Task: estimate the r²SCAN result for OsPdSb6 (Pn-3) (elements: Os and Pd).
Answer: energy of the cheapest swap of Os and Pd 0.32 eV